DFT results

Crystal & Space group & System & Method & Result & observed \\
\hline
Ti8C5 & R-3m & +0.5% biaxial strain in the (11-20) plane & PBEsol & unit cell dimension a 6.094 Å; lattice parameter c 14.80 Å; crystallographic density Dx 4.653 g/cm^3; mean nearest-neighbor separation 2.098 Å; minimum distance from C to its nearest neighbors 2.087 Å; longest C–neighbour distance in the first coordination sphere 2.157 Å & unstrained Ti8C5 (trigonal ordered, R-3m): a = 6.115, c = 14.9 Å \\
Mg2Zn3O5 & Imm2 & - & PBEsol & unit cell dimension a 3.232 Å; b 16.08 Å; lattice parameter c 4.558 Å; crystallographic density Dx 4.552 g/cm^3; mean nearest-neighbor separation 1.969 Å; minimum distance from Zn to its nearest neighbors 1.967 Å & - \\